Task: estimate the r2SCAN+SOC result for monoclinic Fe2MgO3 (space group C2/m) (at 4.5 GPa) (remark: not the ground state).
Answer: net magnetic moment 0.00 μB/atom